Calculated properties

[AM05] NbW2Mo9 [Immm] (remark: doubtful: it includes the strain energy of another functional's geometry): energy of mixing from NbMo3 and WMo3 in the Immm structure = -5.108 meV/atom